DFT results

formula	space group	case	functional	theoretical direct gap E_g,dir [eV]	observed
NaLiLuSbS₄	P2/m	-	revTPSS	1.840	-
KRb₅Ag₂Br₄	C2/m	-2.25% uniaxial strain along [100], other dimensions held	RS-DDH	3.292	-
Ag2TiBr6	R-3	-	HSE12	2.507	-
In3Ga2P4As	I-4m2	at 3 GPa	HSE	1.681	-
tetragonal YOCl	-	-	r²SCAN	5.609	-
wurtz-stannite Cu₂CdSiS₄	-	+0.75% biaxial strain in the (010) plane	PBEsol0	2.923	unstrained Cu2CdSiS4 (orthorhombic, Pmn21): band gap 2.45 eV
GeH₃BCl₅PSi	P2₁/m	at 1 GPa	HSE06+D3(BJ)	3.774	-
C₁₄H₁₂N₂S₄	P1̄	at 2 GPa	DFT-LDA	0.585	-